DFT results

When the (001) V2NiSi2 surface in C2/m (7.6 Å film) is calculated with r2SCAN, the work function is 4.33 eV.
When the (100) surface of Nb5W2 in I4/mmm (6.4 Å film) is calculated with PBEsol, the work function is 3.87 eV.
When the (10-11) Ti2Ta surface in P6/mmm (9.1 Å film) is calculated with HSEsol (remark: doubtful: a label or description may not fit the structure that was computed), the work function is 4.61 eV.
When the (100) α-WB surface (4.7 Å film) is calculated with HSE06, the work function is 4.54 eV.
We ran r2SCAN on a (010) film of Sr2PtI (about 9 Å thick (on the ordered crystal's own axes)) and found that its work function is 2.37 eV.
We ran BEEF-vdW on the (10-10) Fe2Co2PtNi surface in P-3m1 (7.0 Å film) (remark: doubtful: the cells may differ in a second way, such as a distortion that only some of them made, so their differences needn't come from the stated change) and found that its work function is 4.81 eV.
When the (110) ThIrBi surface in F-43m (12.0 Å film) is calculated with mTASK, the work function is 2.96 eV.
We ran HSE03 on the (001) Sc2Ge surface in P4/nmm (22.3 Å film) and found that its work function is 3.08 eV.